## CH2C(O)CHC(C)O_ads on cobalt (0001)
rev-vdW-DF2 results
shortest bond from adsorbate C to surface Co: 1.85 Å
shortest bond from adsorbate O to surface Co: 1.98 Å
longest C-C bond length within the adsorbate: 1.47 Å
C-O bond length within the adsorbate: 1.35 Å